First-principles data

At the PBEsol level, Sr2HfZrO6 (space group P4mm, tetragonal) shows an effective mass of electrons of 0.57 m0.
According to vdW-DF-cx, Na2Zn2CSe (space group P4mm) has an effective mass of electrons of 0.12 m0.
At the PBEsol level, Cd2Zn2S3Se (space group P3m1, trigonal) shows an effective mass of electrons of 0.11 m0.
According to r2SCAN, Na2HgSiO4 (space group C2221, orthorhombic) has an effective mass of electrons of 0.49 m0.
According to PBE, AlInO3 (space group R32, rhombohedral) has an effective mass of electrons of 0.27 m0.
According to GLLB-SC, HgPNI2 (space group Amm2, orthorhombic) (remark: doubtful: the k-points may have missed a band edge, or a crossing of bands) has an effective mass of electrons of 0.84 m0.
At the r2SCAN level, KScHf2O6 (space group Amm2, orthorhombic) (remark: doubtful) shows an effective mass of electrons of 2.24 m0.
According to mBJ, calcite-type NaNO3 (remark: doubtful) has an effective mass of electrons of 5.16 m0.
At the TPSS level, SnGe2O6 (space group C2, monoclinic) (+2% biaxial strain in the (010) plane) shows an effective mass of electrons of 0.43 m0.
At the PBEsol level, Sc4InN5 (space group Immm) (-0.75% biaxial strain in the (100) plane) (remark: doubtful: the differences between the cells may be largely numerical noise or rounding) shows an effective mass of electrons of 0.29 m0.
At the GLLB-SC level, ZrGeSi2O8 (space group C2, monoclinic) shows an effective mass of electrons of 0.78 m0.
According to PBE, ordered Sn0.25Si0.75O2 (space group C2, monoclinic) has an effective mass of electrons of 0.83 m0.
At the PBEsol+D3(BJ) level, InAlPAs (space group Pmm2, orthorhombic) (+1% uniaxial strain along [100]) shows an effective mass of electrons of 0.10 m0.
According to PBEsol, NaInCl4 (space group R-3m, rhombohedral) has an effective mass of electrons of 0.43 m0.
At the WC level, YTaO4 (space group I-4m2) (remark: doubtful) shows an effective mass of electrons of 0.48 m0.
According to mBJ, Cs3AgO (space group P63/mmc, hexagonal) (-2% biaxial strain in the (10-10) plane) (remark: doubtful) has an effective mass of electrons of 0.57 m0.